Within r2SCAN+rVV10, orthorhombic Ba2MnInS5 in Cmc2_1, No. 36 is found to have a modulus of rigidity of 15.5 GPa, a Young's modulus of 41.7 GPa, a Poisson's ratio ν of 0.35, a calculated density of 4.46 g/cm^3, a bulk modulus (K) of 44.3 GPa and an AU of 2.0. Within r2SCAN+rVV10, orthorhombic YAuTe2 in Ima2, No. 46 is found to have an effective mass of electrons along the crystallographic a axis of 0.081 m_0, an effective mass of electrons along the crystallographic b axis of 0.17 m_0 and an electron effective mass along [001] of 1.6 m_0.